DFT results

Sr3TaN3 [Cmcm] by DFT-HSE06 -> lattice parameter a 9.114 Å, lattice parameter b 11.16 Å, lattice constant c 5.531 Å, ρ 5.736 g cm⁻³, mean NN distance 2.238 Å, mean nearest-neighbour (NN) distance of strontium for a coordination number of 4 2.717 Å
Ca$_{5}$InSi$_{2}$ [Fmmm] by DFT-r2SCAN -> lattice parameter a 11.03 Å, lattice parameter b 11.03 Å, lattice constant c 15.25 Å
Ti$_{3}$Ni$_{4}$ [R$\bar{3}$] by HSE12s -> N(E) within ~0.4 eV of E$_{F}$ 0.521 states/eV per atom
VMoNbS6 [Cm] by HSE06+D3(BJ) (remark: doubtful: it includes the strain energy of another functional's geometry) -> heat of formation -1.13 eV/atom
TaW$_{2}$Mo [P4mm] by DFT-r2SCAN -> heat of formation -0.11 eV/atom
RbCrVCl$_{6}$, (11$\bar{2}$0) slab, ≈9 Å thick, Cl → F substitution at the outermost Cl sites by DFT-r2SCAN (remark: doubtful: the cells may differ in a second way, such as a distortion that only some of them made, so their differences needn't come from the stated change) -> electron affinity 4.35 eV
LaRhSi2 [P21/m] by optB88-vdW (remark: doubtful: it includes the strain energy of another functional's geometry) -> heat of formation -0.81 eV/atom
Zr$_{4}$Co [Ibam] by GAM -> computed electronic band gap 0.00 eV
ScGaAl, (001) film, about 8 Å thick (on the ordered crystal's own axes), with In for the outermost Ga by DFT-HSE06 -> computed electronic band gap 0.00 eV
β-InSe, Ga substituting for In, 1 out of 16 by rVV10 -> computed E$_{LUMO}$ − E$_{HOMO}$ 0.000 eV
HfZr$_{3}$SeTe$_{7}$ [Pm], Bi substituting for Te (site 5 of 7), 1 out of 14 by N12 -> N(E) within ~0.4 eV of E$_{F}$ 0.364 states/eV per atom
Ti$_{3}$Nb$_{2}$Al$_{2}$C$_{3}$ [R3m] by AM05 -> N(E) within ~0.4 eV of E$_{F}$ 0.349 states/eV per atom
Ti4CoAg [P4/mmm] by DFT-r2SCAN -> lattice parameter a 2.967 Å, lattice constant c 10.74 Å, ρ 6.292 g cm⁻³, mean NN distance 2.709 Å, shortest interatomic distance d$_{min}$ 2.583 Å
NiAg$_{2}$Cu$_{4}$ [R3m] by EAM (force field) -> incompressibility 117 GPa
delta-Pd$_{2}$Al$_{3}$ [P$\bar{3}$m1], As substituting for Al (11-fold site), 1 out of 27 by optB86b-vdW (remark: doubtful: it includes the strain energy of another functional's geometry) -> ΔE$_{sub}$ 1.22 eV
CsHg$_{2}$GaSe$_{4}$ (001) surface [I222], 13.7 Å thin film by DFT-PBEsol -> E$_{vac}$ − E$_{VBM}$ 5.57 eV
InSbSSe$_{2}$, neutral In-site vacancy in a sheet, 35-atom supercell, referenced to the pure elements by DFT-r2SCAN (remark: doubtful: the cells may differ in a second way, such as a distortion that only some of them made, so their differences needn't come from the stated change) -> ΔE$_{f}$ 3.69 eV
BeCd3SeTe3 [Cm] by HISS -> average volume per atom 29.8 A^3/atom
Cs3Li3As2 [R-3m], neutral Li vacancy, 32-atom cell, from the pure elements by PBEsol+D3(BJ) (remark: doubtful: it includes the strain energy of another functional's geometry) -> ΔE$_{f}$ 1.89 eV
Pd$_{2}$Au$_{6}$Al (100) surface [C2/m], 14.1 Å thin film by r²SCAN+SOC (remark: doubtful: it includes the strain energy of another functional's geometry) -> surface energy per unit area 1.07 J m⁻²
CaAg2In [P63/mmc], (10-10) surface, 4.1 Å film by DFT-PBEsol (remark: doubtful) -> WF 3.30 eV
hexagonal K$_{3}$Bi (0001) surface [P6$_{3}$/mmc], 21.7 Å thin film by DFT-r2SCAN -> computed minimum direct band gap 0.536 eV
Mg$_{5}$Rh$_{6}$Sn (010) surface [Cmmm], 13.1 Å thin film by HISS (remark: doubtful) -> N(E) within ~0.2 eV of E$_{F}$ 0.373 states/eV per atom
SrIrZn$_{2}$ (10$\bar{1}$0) surface [P6$_{3}$/mmc], 11.2 Å thin film by r²SCAN+D3(BJ) -> WF 3.29 eV